First-principles data

According to PW6B95-D3(BJ)//ωB97X-D3(BJ), the reactant complex of the gas-phase oxidative addition Rh(EtCp) + PH3 → RhH(EtCp)(PH2) (triplet) (remark: not checked against measurements) has a ΔH_298 with respect to the isolated reactants of -147.5 kJ/mol.